crystal & symmetry & theory & result \\
\hline
ordered Hf$_{0.25}$Zr$_{0.75}$S$_2$ & R-3m & r2SCAN+rVV10 shifted to the HSE06 gap & refractive index at long wavelengths 2.80; electronic permittivity 7.83; refractive index at 589 nm 3.24; birefringence at long wavelengths 0.422; birefringence at 589 nm 0.644; onset of direct absorption at 1 per μm 2.52 eV \\
Sc$_2$SeSBr$_2$ & Pmm2 & r2SCAN+rVV10 shifted to the HSE06 gap & refractive index at long wavelengths 2.35; electronic permittivity 5.52; refractive index at 589 nm 2.52; birefringence at long wavelengths 0.199; birefringence at 589 nm 0.305; onset of direct absorption at 1 per μm 3.02 eV \\
C$_{24}$H$_{16}$N$_2$ & P-1 & r2SCAN+rVV10 shifted to the HSE06 gap & refractive index at long wavelengths 2.09; electronic permittivity 4.38; refractive index at 589 nm 2.74; birefringence at long wavelengths 1.045; birefringence at 589 nm 2.352; onset of direct absorption at 1 per μm 2.24 eV \\
C$_{16}$H$_{13}$IN$_2$S & P-1 & r2SCAN+rVV10 shifted to the HSE06 gap & refractive index at long wavelengths 1.89; electronic permittivity 3.58; refractive index at 589 nm 1.96; birefringence at long wavelengths 0.423; birefringence at 589 nm 0.494; Abbe number 16 \\
KWO$_2$F$_3$ & Imma & r2SCAN shifted to the HSE06 gap & refractive index at long wavelengths 1.64; electronic permittivity 2.68; refractive index at 589 nm 1.66; birefringence at long wavelengths 0.215; birefringence at 589 nm 0.234; Abbe number 44 \\
In$_2$SiF$_6$ & P-3m1 & r2SCAN shifted to the HSE06 gap & refractive index at long wavelengths 1.78; electronic permittivity 3.17; refractive index at 589 nm 1.83; birefringence at long wavelengths 0.026; birefringence at 589 nm 0.028; Abbe number 20 \\
Na$_2$NiCrF$_7$ & Imma & r2SCAN+U shifted to the HSE06 gap & refractive index at long wavelengths 1.47; electronic permittivity 2.16; refractive index at 589 nm 1.48; birefringence at long wavelengths 0.012; birefringence at 589 nm 0.013; Abbe number 62 \\
Rb$_4$Mn$_3$Cl$_{10}$ & I4/mmm & r2SCAN+U+rVV10 shifted to the HSE06 gap & refractive index at long wavelengths 1.71; electronic permittivity 2.94; refractive index at 589 nm 1.74; birefringence at long wavelengths 0.002; birefringence at 589 nm 0.003; Abbe number 40 \\
Ra$_2$SrTeO$_6$ & Fm-3m & r2SCAN shifted to the HSE06 gap & refractive index at long wavelengths 1.89; electronic permittivity 3.56; refractive index at 589 nm 1.91; Abbe number 49; onset of direct absorption at 1 per μm 5.61 eV; calculated onset above band gap 0.64 eV \\
Ra$_2$MnCl$_6$ & P2$_1$/c & r2SCAN+U+rVV10 shifted to the HSE06 gap & refractive index at long wavelengths 1.76; electronic permittivity 3.11; refractive index at 589 nm 1.79; birefringence at long wavelengths 0.019; birefringence at 589 nm 0.020; Abbe number 46 \\
CmAtBr$_2$ & C2/m & r2SCAN+rVV10 shifted to the HSE06 gap & refractive index at long wavelengths 1.96; electronic permittivity 3.86; refractive index at 589 nm 2.02; birefringence at long wavelengths 0.092; birefringence at 589 nm 0.109; Abbe number 23 \\
Nd$_2$AlVO$_6$ & P2$_1$/c & r2SCAN+U shifted to the HSE06 gap & refractive index at long wavelengths 2.04; electronic permittivity 4.17; refractive index at 589 nm 2.08; birefringence at long wavelengths 0.087; birefringence at 589 nm 0.096; Abbe number 40 \\